compound, space group, system, experiment, functional, remark, surface energy [J/m2]
δ′-Ti2N, I41/amd, "(001) surface, 8.8 Å film", -, DFT-LDA, -, 2.42
(001) B1 PbS surface, -, film thickness 11.8 Å, -, PET-OMat-S (machine-learned potential), -, 0.13
HfSiO4, I41/amd, "(110) surface, 9.4 Å film", -, SevenNet-l3i5 (machine-learned potential), -, 1.21
InGaN2 (indium gallium nitride), "R3m, no. 160", "(11-20)-oriented surface, film thickness 6.8 Å", -, PET-OMat-S+D3(BJ) (machine-learned potential), -, 1.61
(001) CsBSe3 surface, "P2_1/c, no. 14", film thickness 8.9 Å, -, DFT (PBEsol), -, 0.27
MoCr2Si6 (molybdenum chromium silicide), "C222, no. 21", "(001)-oriented surface, film thickness 6.4 Å", -, DFT-LDA, doubtful: it includes the strain energy of another functional's geometry, 2.33
(11-20) intermetallic PdNiBi2 surface, "P-3m1, no. 164", film thickness 8.5 Å, -, MACE-MPA-0 (machine-learned potential), -, 0.67
(100) intermetallic MoPtNi surface, "Imm2, no. 44", film thickness 5.4 Å, -, DFT (PBE), doubtful: it includes the strain energy of another functional's geometry, 2.49
Ag2PdO2 (silver palladium oxide), "Immm, no. 71", "(010)-oriented surface, film thickness 9.1 Å", -, LAK, doubtful: it includes the strain energy of another functional's geometry, 0.77
(100) intermetallic Fe2Ni3 surface, "C2/m, no. 12", film thickness 3.5 Å, -, MACE-MPA-0 (machine-learned potential), -, 2.06
ZnSnO3 (zinc tin oxide), "C2/m, no. 12", "(100)-oriented surface, film thickness 6.3 Å", -, PET-MAD-S 1.6 (machine-learned potential), -, 0.72
(11-20) Pb2SnSSe2 surface, "P3m1, no. 156", film thickness 8.6 Å, -, DFT (PBE), -, 0.20
(11-20) MgGeN2 surface, "P3m1, no. 156", film thickness 4.8 Å, -, DFT (PBEsol), -, 1.41
(010) brookite TiO2 surface, "Pbca, no. 61", film thickness 4.6 Å, "TiO2 (brookite, Pbca): mean surface energy 1 J/m² (calorimetry)", DFT (PBE), -, 0.60
TiNbInC, P-6m2, "(11-20) surface, 7.9 Å film", -, PET-MAD-S 1.6 (machine-learned potential), -, 2.35
(10-10) Pb2SSe surface, "R-3m, no. 166", film thickness 3.7 Å, -, DFT (PBE), doubtful: it includes the strain energy of another functional's geometry, 0.40
(10-10) CdI2-type NiTe2 surface, -, film thickness 6.7 Å, -, DFT (PBE), -, 0.36
HfTiS4, Pc, "(010) surface, 6.2 Å film", -, revPBE, doubtful: it includes the strain energy of another functional's geometry, 0.04
LiAg2, P-3m1, "(0001) surface, 13.7 Å film", -, DFT (PBE), -, 0.57
(10-10) wurtzite InP surface, -, film thickness 10.7 Å, "InP (F-43m): surface energy 0.86 J/m² ((110) face, fracture surface energy)", DFT-LDA, -, 0.69
rock-salt TiN, Fm-3m, "(110) surface, 6.0 Å film", -, WC, doubtful: it includes the strain energy of another functional's geometry, 3.13
(010) marcasite-type RuTe2 surface, -, film thickness 9.6 Å, -, DFT (PBEsol), -, 1.17
B2 ScCd, Pm-3m, "(110) surface, 14.8 Å film", -, DFT (PBE), doubtful: it includes the strain energy of another functional's geometry, 1.12
(010) monoclinic ZrO2 surface, -, film thickness 10.4 Å, "ZrO2 (monoclinic, P21/c): mean surface energy 3.4 J/m² (surface enthalpy, anhydrous surface, averaged over facets, calorimetry on nanoparticles)", DFT-LDA, -, 2.79
(10-10) wurtzite InSb surface, -, film thickness 15.9 Å, -, DFT (PBE), doubtful: it includes the strain energy of another functional's geometry, 0.31
Cd2HgS2Se, P3m1, "(11-20) surface, 6.4 Å film", -, PET-OMat-S (machine-learned potential), -, 0.28
In5P4As, Imm2, "(100) surface, 4.2 Å film", -, DFT (PBE), -, 0.45
HfZrN2, P-6m2, "(11-20) surface, 4.7 Å film", -, DFT (PBE), doubtful: it includes the strain energy of another functional's geometry, 2.55
(100) Al3P2As surface, "Pmn2_1, no. 31", film thickness 3.9 Å, -, DFT (PBE), -, 0.65
(11-20) CuPt-ordered InGaSb2 surface, -, film thickness 6.6 Å, -, DFT-LDA, -, 0.58
(11-20) intermetallic Y4AgHg2In surface, "R-3m, no. 166", film thickness 7.8 Å, -, r2SCAN+rVV10, doubtful: it includes the strain energy of another functional's geometry, 1.16
(11-20) Ni2SSe surface, "P-6m2, no. 187", film thickness 5.3 Å, -, DFT (PBEsol), -, 0.65